compound, space group, system, method, remark, formation enthalpy [eV/atom]
iron phosphorus trisulfide, -, freestanding sheet, LAK, doubtful: it includes the strain energy of another functional's geometry, -0.36
ordered Mg0.75Zn0.25SiN2, R-3m, -, GGA-PBE, -, -0.75
Sc3InSi4O14, C2, -, GGA-PBEsol, -, -3.04
In2Al2N3P, Cm, -, PBE+D3(BJ), doubtful: it includes the strain energy of another functional's geometry, -0.46